Simulation summary

Task: estimate the HSE06 + transition-state theory with r²SCAN prefactors result for V_O in a-InGaZnO₄ (cooling rate 3 K/ps) (site average) (remark: a learned potential made the glass; not checked against measurements).
Answer: log10 k_hop(100 °C) in s⁻¹, minimum-E_m vacancy jump, vacancy charge +2 3.0 and log10 k_hop(250 °C) in s⁻¹, minimum-E_m vacancy jump, vacancy charge +2 5.9